Computed values

| Formula | Symmetry | Case | Method | Average volume per atom [A^3/atom] |
|---|---|---|---|---|
| tetragonal Si₅C₂Ge₃ | No. 119 | (001) plane strained biaxially by +3% | DFT (PBE) | 17.2 |